Relaxed structures from a DFT study of interstitial Pt in GaAlAs2 (P-4m2)

They can include metastable forms and reference structures, such as a clean host or a free molecule. Learned potentials proposed many of the starting structures, and made any amorphous part.

A periodic cell (Al12As24Ga12Pt, charge -1, net moment 1 μB), relaxed in DD-RSH-CAM:
49
Lattice="-4.0142 -8.0284 -5.6691 4.0142 -8.0284 5.6691 -8.0284 4.0142 5.6691" pbc="T T T"
Al -6.055 -6.05 -2.822
Al -2.036 -5.952 -2.748
As -2.015 -11.782 -1.591
As -5.984 -3.999 -1.47
As -5.976 -8.058 -1.428
As -2.012 -3.934 -1.407
As -2 -7.929 -1.312
Ga -3.941 -12.027 -0.065
Ga -0.094 -12.021 -0.072
Ga -7.914 -4.125 -0.008
Ga -4.016 -3.998 0.017
Ga -0.135 -0.112 -0.027
Ga -3.997 -8.037 0.068
Ga 0.021 -8.028 0.063
Pt -10.058 -3.378 0.95
As -0.09 -13.954 1.432
As -4.024 -10.068 1.432
As 0.007 -10.058 1.411
As -7.919 -6.12 1.417
As -4.003 -6.003 1.449
As -0.085 -2.104 1.408
As -4.017 -1.998 1.436
As 0.034 -6.014 1.454
As -7.97 -1.936 1.478
Al -10.027 -5.559 2.541
Al -6.025 -10.084 2.825
Al -2 -10.014 2.808
Al -1.985 -6.011 2.836
Al -5.98 -6.085 2.884
Al 2.029 -5.874 2.868
Al -5.998 -2.057 2.872
Al -2.023 -2.048 2.857
As -6.008 -12.116 4.116
As -1.997 -8.023 4.227
As 1.961 -7.959 4.168
As -6.002 -0.038 4.246
As -6.033 -8.099 4.268
As -6.024 -4.062 4.263
As -2.015 -4.032 4.274
Ga -4.005 -8.044 5.661
Ga 0.008 -8.02 5.665
Ga -4.02 -4.044 5.701
Ga -8.028 -0.054 5.655
Ga -3.975 -0.061 5.657
As -4.025 -6.054 7.087
As -0.001 -6.007 7.063
As -4.021 -2.032 7.097
Al -2.002 -6.094 8.465
Al -6.028 -5.984 8.485

A periodic cell (Al12As24Ga12Pt, charge -2), relaxed in DD-RSH-CAM with forces of up to 0.12 eV/Å left:
49
Lattice="-4.0142 -8.0284 -5.6691 4.0142 -8.0284 5.6691 -8.0284 4.0142 5.6691" pbc="T T T"
Al -2.037 -10.054 -2.831
Al -6.023 -5.968 -2.814
Al -2.066 -6.017 -2.765
As -1.94 -12.093 -1.469
As -2.046 -8.052 -1.401
As -6.045 -8.003 -1.445
As -6.044 -3.957 -1.411
As -2.003 -3.954 -1.44
Ga -4.06 -8.058 0.013
Ga -8.054 -3.994 0.001
Ga -4.011 -3.999 -0.017
Ga -0.045 -8.057 0.07
As -0.01 -14.046 1.442
As -4.054 -10.086 1.393
As -0.05 -10.091 1.449
As -8.089 -6.014 1.383
As -4.053 -6.029 1.404
As -0.016 -5.978 1.403
As -0.015 -1.98 1.407
As -4.021 -2.113 1.54
As -8.087 -2.118 1.56
Al -6.097 -10.047 2.755
Al -6.088 -6.064 2.79
Al 2.007 -6.124 2.843
Al -2.072 -9.931 2.893
Al 1.939 -9.891 2.918
Al -2.02 -6.056 2.86
Al -6.05 -2.112 2.904
Al -1.991 -2.007 2.857
Pt -3.549 -7.956 3.751
As -0.996 -7.99 3.907
As -6.009 -8.068 4.124
As -2.032 -4.03 4.24
As -6.043 0.007 4.165
As -6.035 -11.971 4.276
As -6.089 -4.115 4.284
As 1.901 -7.978 4.392
Ga 3.969 -7.992 5.631
Ga 0.034 -4.044 5.598
Ga -8.002 0.016 5.648
Ga -4.063 -0.003 5.634
Ga -7.942 -8.035 5.669
Ga -4.056 -4.076 5.662
Ga -3.349 -8.051 6.18
Ga -0.896 -8.037 6.348
As -4.073 -2.032 7.008
As -4.09 -5.963 7.207
As -0.006 -5.914 7.174
Al -2.035 -5.923 8.534

A periodic cell (Al12As24Ga12Pt, charge +4), relaxed in DD-RSH-CAM:
49
Lattice="-4.0142 -8.0284 -5.6691 4.0142 -8.0284 5.6691 -8.0284 4.0142 5.6691" pbc="T T T"
Pt -3.321 -8.087 -3.361
Al -6.137 -6.01 -2.795
As -2.028 -12.08 -1.431
As -6.027 -8.044 -1.431
As -6.027 -4.005 -1.419
As -2.038 -4.004 -1.41
As -2.053 -8.012 -1.267
Ga -4.049 -4.053 -0.002
Ga -8.025 -4.024 -0.002
Ga -4.096 -8.05 0.08
As -4.016 -10.075 1.442
As -7.964 -6.046 1.387
As -4.007 -6.022 1.435
As -0.005 -6.047 1.431
As -0.155 -2.137 1.39
As -7.979 -2.011 1.393
As -4.04 -2.025 1.389
As -0.121 -13.958 1.458
As -0.011 -10.07 1.451
Al -6.029 -10.061 2.797
Al -2.028 -10.04 2.838
Al -9.9 -6.095 2.789
Al -5.992 -6.063 2.821
Al -2.017 -6.045 2.823
Al -9.922 -1.972 2.794
Al -6.009 -2.02 2.801
Al -2.122 -2.043 2.86
As -5.971 -12.07 4.202
As -5.961 -8.071 4.209
As -1.989 -8.038 4.225
As 1.963 -8.041 4.237
As -1.995 -4.051 4.226
As -5.966 -4.033 4.18
As -5.965 -0.002 4.187
Ga -7.969 -7.911 5.52
Ga -7.956 -0.173 5.511
Ga -3.98 -8.024 5.647
Ga -0.02 -8.036 5.671
Ga -7.843 -4.055 5.674
Ga -3.991 -4.041 5.65
Ga -0.02 -4.007 5.658
Ga -4.015 -0.05 5.655
As -4.017 -6.039 7.069
As -0.029 -6.024 7.064
As -4.005 -2.043 7.069
Al -2.024 -6.031 8.449
Al -5.997 -6.032 8.464
Al -5.993 -2.025 8.452
Ga -3.982 -4.005 11.135

A periodic cell (Al12As24Ga12Pt, charge +3, net moment 1 μB), relaxed in DD-RSH-CAM:
49
Lattice="-4.0142 -8.0284 -5.6691 4.0142 -8.0284 5.6691 -8.0284 4.0142 5.6691" pbc="T T T"
Pt -4.761 -8.029 -3.357
Al -6.103 -5.935 -2.861
As -2.022 -12.068 -1.426
As -1.977 -8.034 -1.392
As -6.009 -4.022 -1.364
As -2.038 -3.99 -1.435
As -5.962 -8.03 -1.238
Ga -3.994 -12.01 0.025
Ga -8.022 -4.016 0.042
Ga -3.998 -4.044 0.028
Ga -3.912 -8.035 0.12
As -7.964 -6.025 1.445
As 0.02 -6.017 1.445
As 0.118 -2.14 1.447
As -7.999 -2.001 1.437
As -4.037 -2.006 1.409
As 0.094 -13.91 1.462
As -3.988 -10.065 1.496
As -0.002 -10.045 1.453
As -3.963 -6.004 1.483
Al -6.014 -10.023 2.845
Al -2.075 -2.096 2.801
Al -6.011 -2.042 2.832
Al -1.984 -10.044 2.87
Al -9.941 -6.034 2.879
Al -5.971 -6.029 2.857
Al -1.965 -6.018 2.862
Al -9.956 -2.009 2.878
As 1.972 -8.026 4.195
As -6.02 0.005 4.192
As -5.993 -12.042 4.269
As -5.975 -8.038 4.252
As -1.985 -8.03 4.261
As -6.005 -4.021 4.251
As -1.976 -4.013 4.286
Ga -8.027 -7.918 5.548
Ga -8.05 -0.109 5.546
Ga -3.98 -8.027 5.683
Ga 0.008 -8.022 5.672
Ga -7.99 -4.019 5.672
Ga -4.012 -4.02 5.661
Ga -4.124 -0.001 5.705
As -4.007 -6.016 7.087
As -0.035 -6.01 7.084
As -3.977 -2.024 7.088
Al -6.002 -6.026 8.466
Al -2.029 -5.998 8.489
Al -5.985 -1.991 8.469
Ga -4.044 -4.02 11.185

A periodic cell (Al12As24Ga12Pt, charge +2), relaxed in DD-RSH-CAM with forces of up to 0.10 eV/Å left:
49
Lattice="-4.0142 -8.0284 -5.6691 4.0142 -8.0284 5.6691 -8.0284 4.0142 5.6691" pbc="T T T"
Al -6.014 -5.989 -2.808
Al -2.002 -5.992 -2.79
As -2.188 -11.918 -1.452
As -6.009 -8.002 -1.443
As -2.025 -8.003 -1.416
As -6.018 -3.996 -1.411
As -2.004 -3.991 -1.409
Ga -0.014 -16.006 -0.018
Ga -4.03 -7.988 -0.008
Ga -0.017 -7.992 -0.017
Ga -8.009 -4.022 0.013
Ga -4.007 -3.982 0.001
Ga -0.003 -3.961 0.004
Ga 0.043 -12.02 0.165
As -4.011 -9.979 1.437
As -0.021 -9.958 1.445
As -8.034 -6.025 1.429
As -4.002 -5.984 1.411
As -0.035 -5.98 1.414
As -4.02 -2.003 1.446
As -0.033 -1.948 1.399
As 0.015 -14.052 1.474
As -8.027 -2.055 1.483
Al 1.929 -6.088 2.831
Al -6.003 -5.952 2.788
Al -2.022 -6.006 2.845
Al -10.075 -5.93 2.776
Al -2.011 -1.97 2.828
Al -5.977 -10.1 2.866
Al -2.02 -10.03 2.872
Al 1.981 -10.032 2.866
Al -6.006 -1.986 2.852
Pt -8.054 -8.735 3.408
As -5.865 -7.921 4.245
As -2.003 -3.982 4.239
As -6.05 0.019 4.236
As -6.009 -12.055 4.278
As -2.016 -8.007 4.252
As 1.976 -8.025 4.263
As -6.034 -3.986 4.253
Ga -4.018 -4.15 5.621
Ga -4.023 0.057 5.59
Ga -0.014 -8.044 5.692
Ga -3.899 -8.075 5.816
Ga -0.103 -4.041 5.799
As -4.026 -1.991 6.953
As 0.004 -6.05 7.135
As -4.026 -6.024 7.159
Al -1.998 -6.011 8.53

A periodic cell (Al12As24Ga12Pt), relaxed in HSE06 with forces of up to 0.11 eV/Å left:
49
Lattice="-4.0142 -8.0284 -5.6691 4.0142 -8.0284 5.6691 -8.0284 4.0142 5.6691" pbc="T T T"
Pt -4.803 -7.958 -3.614
Al -1.991 -5.955 -2.807
Al -6.037 -5.918 -2.772
As -2.028 -12.026 -1.444
As -2.01 -7.983 -1.426
As -2.019 -3.955 -1.423
As -6.02 -3.946 -1.35
As -6.02 -7.985 -1.301
Ga -4.003 -12.003 0.034
Ga -3.995 -3.968 0.032
Ga -3.981 -7.983 0.055
Ga -8.013 -3.967 0.063
As -3.975 -10.003 1.448
As -0.006 -10.006 1.386
As -8.012 -5.996 1.446
As -0.004 -6.005 1.399
As -8.023 -1.951 1.445
As -4.002 -1.969 1.441
As 0.035 -13.741 1.519
As -3.964 -5.963 1.451
As 0.061 -2.194 1.459
Al -6.001 -9.983 2.816
Al -5.981 -5.979 2.827
Al -6.006 -1.989 2.833
Al -1.973 -10.007 2.859
Al -10.015 -5.993 2.858
Al -1.968 -5.976 2.87
Al -2.011 -2.005 2.876
As -5.951 -11.995 4.22
As -5.983 -7.984 4.216
As 1.99 -8.003 4.165
As -6.006 -3.986 4.243
As -6.028 0.036 4.204
As -1.963 -7.994 4.258
As -1.997 -3.983 4.293
Ga -8.03 -7.94 5.559
Ga -8.049 -0.043 5.585
Ga -3.986 -7.995 5.664
Ga 0.052 -7.99 5.692
Ga -8.023 -3.983 5.658
Ga -4.012 -3.984 5.678
Ga -4.09 0.035 5.691
As -4.021 -5.993 7.085
As 0.017 -5.978 7.107
As -4.01 -1.973 7.092
Al -6.042 -6.005 8.458
Al -2.005 -5.979 8.476
Al -6.03 -1.968 8.469
Ga -3.975 -4.055 11.156

A periodic cell (Al12As24Ga12Pt), relaxed in DD-RSH-CAM with forces of up to 0.17 eV/Å left:
49
Lattice="-4.0142 -8.0284 -5.6691 4.0142 -8.0284 5.6691 -8.0284 4.0142 5.6691" pbc="T T T"
Pt -4.81 -7.961 -3.594
Al -1.993 -5.954 -2.814
Al -6.032 -5.918 -2.774
As -2.03 -12.026 -1.451
As -2.012 -7.983 -1.437
As -2.021 -3.955 -1.432
As -6.013 -3.945 -1.359
As -6.034 -7.985 -1.301
Ga -3.999 -12.005 0.036
Ga -3.985 -7.982 0.049
Ga -3.993 -3.97 0.034
Ga -8.01 -3.968 0.057
As -0.005 -10.008 1.393
As -0.003 -6.003 1.402
As -3.998 -1.967 1.445
As 0.039 -13.761 1.498
As -3.975 -10 1.451
As -8.013 -5.993 1.452
As -3.963 -5.967 1.458
As 0.061 -2.183 1.451
As -8.02 -1.954 1.451
Al -5.999 -9.984 2.818
Al -5.982 -5.977 2.827
Al -6.003 -1.989 2.831
Al -1.973 -10.005 2.857
Al -10.016 -5.994 2.853
Al -1.965 -5.977 2.869
Al -2.01 -2.008 2.879
As -5.952 -11.995 4.216
As -5.98 -7.983 4.209
As 1.994 -8.002 4.163
As -6.01 -3.985 4.24
As -6.026 0.036 4.198
As -1.964 -7.994 4.254
As -1.993 -3.986 4.289
Ga -8.029 -7.939 5.557
Ga -8.049 -0.041 5.582
Ga -3.986 -7.997 5.666
Ga 0.054 -7.989 5.69
Ga -8.028 -3.985 5.659
Ga -4.012 -3.983 5.677
Ga -4.096 0.034 5.699
As -4.019 -5.992 7.089
As 0.019 -5.981 7.116
As -4.009 -1.977 7.103
Al -6.039 -6.003 8.458
Al -2.005 -5.978 8.478
Al -6.032 -1.969 8.471
Ga -3.974 -4.044 11.167
